Task: estimate the PBEsol result for YCu3As2 (space group P-3m1).
Answer: lowest ω_opt(Γ) (< 0 if imaginary) 90.96 1/cm

Task: estimate the HSE06 result for Ir5 Ni1 (space group P4/mmm) ((110) biaxial strain, ε = -2%).
Answer: lowest ω_opt(Γ) (< 0 if imaginary) 83.22 1/cm

Q: What does r2SCAN give for Be1 F1 H1 (space group I212121) ((100) biaxial strain, ε = -2%)?
A: The lowest ω_opt(Γ) (< 0 if imaginary) is 135.6 1/cm, the relative permittivity εr (electronic contribution, averaged over directions) is 2.113 and the static refractive index n(0) averaged over directions is 1.454.

Q: What does r2SCAN give for Cd3 Rh4 Ti1 (space group P4/mmm)?
A: The lowest ω_opt(Γ) (< 0 if imaginary) is 66.56 1/cm.

Q: What does PET-OMAD-S (machine-learned potential) give for Be1 Cs1 Sb1 (space group P-6m2)?
A: The lowest ω_opt(Γ) (< 0 if imaginary) is 60.11 1/cm.

Task: estimate the SevenNet-l3i5 (machine-learned potential) result for C40 VSi2 (space group P6222) (+1.5% shear strain between [11-20] and [1-100]).
Answer: lowest ω_opt(Γ) (< 0 if imaginary) 122.0 1/cm

Task: estimate the r2SCAN result for N3 Sr3 Ta1 (space group Cmcm).
Answer: lowest ω_opt(Γ) (< 0 if imaginary) 23.81 1/cm, relative permittivity εr (electronic contribution, averaged over directions) 6.481 and static refractive index n(0) averaged over directions 2.546

Q: What does r2SCAN give for Mo1 N3 Sc1 (space group Ama2)?
A: The lowest ω_opt(Γ) (< 0 if imaginary) is 104.2 1/cm.

Task: estimate the vdW-DF3-opt1 result for Be3 Se4 Zn1 (space group P-43m) (10 GPa).
Answer: lowest ω_opt(Γ) (< 0 if imaginary) 92.18 1/cm

Q: What does r2SCAN give for Zn2SnSiAs4 (space group I-42m) (+1.6% biaxial strain in the (001) plane)?
A: The lowest ω_opt(Γ) (< 0 if imaginary) is 72.29 1/cm.

Q: What does SevenNet-0 (machine-learned potential) give for Be5S4Te (space group I-4m2)?
A: The lowest ω_opt(Γ) (< 0 if imaginary) is 83.11 1/cm.

Task: estimate the PBEsol result for Mo1 Pd10 Ta1 (space group C2/m).
Answer: lowest ω_opt(Γ) (< 0 if imaginary) 80.94 1/cm

Q: What does r2SCAN give for NiSnO3 (nickel stannate) (space group R3c) (remark: not the ground state)?
A: The lowest ω_opt(Γ) (< 0 if imaginary) is 165.4 1/cm.

Task: estimate the HSE06 result for MgWRh2 (space group P4/mmm) (+1.5% biaxial strain in the (100) plane).
Answer: lowest ω_opt(Γ) (< 0 if imaginary) 124.6 1/cm

Q: What does LDA give for ZnMoO4 (zinc molybdate) (space group P2/c)?
A: The lowest ω_opt(Γ) (< 0 if imaginary) is 108.8 1/cm.

Q: What does r2SCAN give for O4 Sc1 W1 (space group Cmmm) (cell parameters taken from DyWO4)?
A: The lowest ω_opt(Γ) (< 0 if imaginary) is -107.8 1/cm.